Computed values

compound & symmetry & method & remark & formation energy referenced to the Pm$\bar{3}$m phases of BaSnO$_3$ and CaSnO$_3$ [meV per atom] \\
\hline
ordered Ba$_{0.5}$Ca$_{0.5}$SnO$_3$ & No. 225 & r2SCAN+D3(BJ) & doubtful: the cell and its end members may not have kept one structure & 10.76 \\